With r2SCAN+rVV10, we obtain for monoclinic Ag2 Ba1 Se2 Si1 Te2 (C2) a bulk modulus divided by modulus of rigidity of 2.31, a speed of longitudinal sound waves of 2.99 km/s, a shear sound velocity of 1.57 km/s, a Debye sound velocity v$_D$ of 1.75 km/s, a Debye temperature (Θ$_D$) of 171 K and a theoretical minimum κ$_L$ of 0.37 W m-1 K-1.